WZnAl2 (I4/mmm) / GGA-PBEsol / logarithmic mean energy of the phonons that couple, with spin-orbit coupling 20.0 meV / product of λ and the phonons' mean square energy, with spin-orbit coupling 50 meV²